{"formula": "the transition state of the gas-phase reaction HfI4 + Si(OH)(CH3)(OSiH3)2 → Hf(OSi(CH3)(OSiH3)2)I3 + HI", "case": "singlet path; second reactant: a molecular model of a silanol beside a methyl; surface modeled: a low-k organosilicate", "xc": "ωB97X-D3(BJ)", "remark": "another of the model's groups binds in the highest saddle, which may lie too low", "Hf-I Mayer bond order (breaking bond)": 0.47, "H-O Mayer bond order (breaking bond)": 0.17}